Calculated properties

hexagonal Al3 Co2 Hf3 Rh1 (P-62m) was studied in DFT-PBEsol, where its bulk modulus B equals 163 GPa.
Within DFT (r2SCAN), orthorhombic Cu2 S2 Se1 Sn1 (Cmc21) is found to have a bulk modulus B of 69 GPa.
monoclinic C3 La2 W2 (C2/m) was studied in PET-OMat-S (machine-learned potential), where its bulk modulus B equals 138 GPa.
Within PET-OMat-S (machine-learned potential), Ca2Zn4AlGa3 (C222) (on the lattice of Ca2Zn4AlSn3) is found to have a bulk modulus B of 23 GPa.
Within PET-OMat-S (machine-learned potential), orthorhombic B2 Cr1 Fe1 (Cmcm) is found to have a bulk modulus B of 239 GPa.
Within rev-vdW-DF2, trigonal As4 Ge1 S7 (P-3m1) is found to have a bulk modulus B of 44 GPa.
triclinic Al1 P1 S2 Se2 (P1) was studied in DFT-PBEsol, where its bulk modulus B equals 23 GPa.
monoclinic Hf1 Ni3 P4 Pd1 Ti2 (Pm) was studied in MACE-MPA-0 (machine-learned potential), where its bulk modulus B equals 139 GPa.
orthorhombic Cd1 Co1 Fe14 (Cmmm) was studied in PET-OMat-S (machine-learned potential), where its bulk modulus B equals 137 GPa.
tetragonal In1 Pd2 Zn1 (P4/mmm) was studied in GAM, where its bulk modulus B equals 108 GPa.
Within r²SCAN+rVV10, trigonal Cd1 O2 S2 Sr2 Zn1 (P3m1) (on the lattice of Ba2CdZnO2S2) is found to have a bulk modulus B of 39 GPa.
Within PET-OMat-S (machine-learned potential), trigonal Bi1 Pd2 Te3 (P-3m1) is found to have a bulk modulus B of 51 GPa.
tetragonal Ge2 Ni2 Pd1 Ti1 (P4mm) was studied in PET-OMat-S (machine-learned potential), where its bulk modulus B equals 151 GPa.
Within PET-OMat-S (machine-learned potential), Cd2Mg5S7 (R3m) is found to have a bulk modulus B of 54 GPa.
Cs2NaInF6 (Fm-3m) was studied in LDA+U, where its bulk modulus B equals 53 GPa.
trigonal C1 F2 Y2 (P-3m1) was studied in DFT (r2SCAN), where its bulk modulus B equals 125 GPa.
tetragonal Cu4 Mg3 Sn1 (I4/mmm) was studied in DFT-PBEsol, where its bulk modulus B equals 85 GPa.
Within DFT-PBEsol, trigonal Cs2 La2 S1 Se3 (P3m1) is found to have a bulk modulus B of 36 GPa.
CsCl-type magnesium monoxide was studied in AFQMC, where its bulk modulus B equals 166 GPa. Measurements on MgO (periclase, Fm-3m) find a bulk modulus of 162 GPa (298 K).
Within PBEsol+D3(BJ), trigonal As1 Cl1 Te1 (P3m1) is found to have a bulk modulus B of 42 GPa.
Li4Au3Sb (I4/mmm) was studied in PET-MAD-S 1.6 (machine-learned potential), where its bulk modulus B equals 54 GPa.
monoclinic Hg4 Mg1 S6 Zn1 (Cm) was studied in PET-OMat-S+D3(BJ) (machine-learned potential), where its bulk modulus B equals 59 GPa.
Within DFT (r2SCAN), orthorhombic C1 Si1 Ti3 (Cmcm) is found to have a bulk modulus B of 174 GPa.
Within SevenNet-0 (machine-learned potential), Pt3Ni3Mg2 (Pmmm) (on the lattice of Pt3Ni3Zn2) is found to have a bulk modulus B of 189 GPa.
HfTiNi (Pnma) was studied in DFT (r2SCAN), where its bulk modulus B equals 146 GPa.
Within hybrid DFT (HSE06), trigonal O6 P2 Ra1 (P-31m) (on the lattice of RaAs2O6) is found to have a bulk modulus B of 77 GPa.
Within CHGNet 0.3.0 (machine-learned potential), trigonal As2 Ba1 Hf1 O8 (P-3m1) is found to have a bulk modulus B of 54 GPa.
Within rVV10, tetragonal Co1 Pt5 Zn4 (P4/mmm) is found to have a bulk modulus B of 173 GPa.
orthorhombic Al2 Co1 Sn1 (Cmcm) (on the lattice of CoGaAl2) was studied in DFT-PBEsol, where its bulk modulus B equals 190 GPa.
Nb4Ru5Cu (C2/m) was studied in PET-MAD-S 1.6 (machine-learned potential), where its bulk modulus B equals 203 GPa.
MgHgPb2P4 (I-4) was studied in DFT (r2SCAN), where its bulk modulus B equals 56 GPa.
CaTaNO2 (P4/mmm) was studied in DFT (LDA), where its bulk modulus B equals 226 GPa.